monoclinic CuCdAlSe3 (No. 8) | WC (remark: doubtful: the gap is so narrow that the bands may be crossed or inverted) | calculated smallest direct gap: 0.081 eV
rhombohedral Sc2CaSnO6 (No. 146) | MACE-MPA-0 (machine-learned potential) | formation energy: -3.01 eV/atom